DFT results

We ran optB86b-vdW on rhombohedral CHfN4Zr4 (R3m, rhombohedral) (+3% equibiaxial strain in (0001)) and found that its density of states within about 0.2 eV of the Fermi energy is 0.311 states/eV per atom.
We ran GGA-PBE on cubic GaSn2 (Fm-3m, cubic) (remark: doubtful) and found that its density of states within about 0.2 eV of the Fermi energy is 0.591 states/eV per atom and its average Fermi velocity is 10.12 10⁵ m/s.
When CrMnP2S6 (C2) (+1.5% biaxial strain in the (001) plane) is calculated with rev-vdW-DF2 (remark: doubtful: the average over energy may be far from the value at the Fermi level itself, and can even change the other way), the density of states within about 0.2 eV of the Fermi energy is 0.233 states/eV per atom and the DOS spin polarization near EF is -76.72 %.
When tetragonal Hg3STe2 (I4/mmm, tetragonal) (at 3 GPa) is calculated with r2SCAN+rVV10, the density of states within about 0.2 eV of the Fermi energy is 0.444 states/eV per atom.
We ran optB88-vdW on hexagonal NZr (P63/mmc, hexagonal) (-1.5% equibiaxial strain in (0001)) and found that its density of states within about 0.2 eV of the Fermi energy is 0.280 states/eV per atom.
When LiAlPtSn (F-43m) (on the lattice of LiMgPtSn) is calculated with PBEsol+SOC, the density of states within about 0.2 eV of the Fermi energy is 0.255 states/eV per atom and the average Fermi velocity is 6.723 10⁵ m/s.
When orthorhombic ordered Ta0.25Nb0.75N (Imm2, orthorhombic) is calculated with r²SCAN, the density of states within about 0.2 eV of the Fermi energy is 0.062 states/eV per atom.
When cubic ordered Ga0.75In0.25N (Pm-3m, cubic) is calculated with DFT-LDA, the density of states within about 0.2 eV of the Fermi energy is 0.072 states/eV per atom, the Hill shear modulus is 134.7 GPa, the VRH Young's modulus is 336.6 GPa, the C11 is 338.7 GPa, the C12 is 166.1 GPa and the C44 is 181.6 GPa.
We ran GGA-PBE on rhombohedral Co3GePtSi3 (R3, rhombohedral) and found that its density of states within about 0.2 eV of the Fermi energy is 0.459 states/eV per atom.
When cubic Hg3Sb (Pm-3m, cubic) is calculated with DFT-LDA (remark: doubtful), the density of states within about 0.2 eV of the Fermi energy is 0.529 states/eV per atom and the average Fermi velocity is 8.276 10⁵ m/s.
When TiSi (Cmmm) is calculated with DFT-LDA, the density of states within about 0.2 eV of the Fermi energy is 0.551 states/eV per atom.
When rhombohedral Au4InSn (R3, rhombohedral) is calculated with GGA-PBEsol, the density of states within about 0.2 eV of the Fermi energy is 0.298 states/eV per atom.
When trigonal C2GePb2Sn (P3m1, trigonal) is calculated with DFT-LDA, the density of states within about 0.2 eV of the Fermi energy is 0.400 states/eV per atom.
We ran GGA-PBEsol on hexagonal CCa2Sb2Y2 (P-6m2, hexagonal) (fixed Ca2Y2CAs2 cell) (remark: doubtful) and found that its density of states within about 0.2 eV of the Fermi energy is 0.126 states/eV per atom.
We ran DFT-LDA on trigonal AuInNiSn (P3m1, trigonal) and found that its density of states within about 0.2 eV of the Fermi energy is 0.488 states/eV per atom and its average Fermi velocity is 7.754 10⁵ m/s.
When trigonal Al2CHf4N (P-3m1, trigonal) (+1.5% (0001) biaxial strain, out-of-plane dimension fixed) is calculated with GGA-PBE, the density of states within about 0.2 eV of the Fermi energy is 0.359 states/eV per atom.
When α-BiLi is calculated with LDA (VWN), the density of states within about 0.2 eV of the Fermi energy is 0.338 states/eV per atom and the average Fermi velocity is 12.51 10⁵ m/s.
We ran GGA-PBE on orthorhombic NbS4V (Cmmm, orthorhombic) (at 4 GPa) and found that its density of states within about 0.2 eV of the Fermi energy is 0.628 states/eV per atom.
When trigonal AgB2C2In (P-3m1, trigonal) (at 3 GPa) is calculated with GGA-PBE, the density of states within about 0.2 eV of the Fermi energy is 0.190 states/eV per atom.
When AgGaTe2 (R3m) is calculated with r²SCAN, the density of states within about 0.2 eV of the Fermi energy is 0.527 states/eV per atom and the average Fermi velocity is 6.491 10⁵ m/s.
When ZrNbN2 (P-6m2) (+3.6% uniaxial strain along [11-20]) is calculated with SCAN, the density of states within about 0.2 eV of the Fermi energy is 0.425 states/eV per atom and the average Fermi velocity is 4.199 10⁵ m/s.
When hexagonal I2MoN2Ta (P-6m2, hexagonal) is calculated with PBE+D3(BJ), the density of states within about 0.2 eV of the Fermi energy is 0.703 states/eV per atom.
When a two-dimensional structure of Ge is calculated with GGA-PBE, the density of states within about 0.2 eV of the Fermi energy is 0.147 states/eV per atom and the average in-plane Young's modulus Y2D is 50.71 N/m.
When tetragonal Pb2Pd2Yb (I4/mmm, tetragonal) (at 3 GPa) is calculated with r²SCAN, the density of states within about 0.2 eV of the Fermi energy is 0.412 states/eV per atom.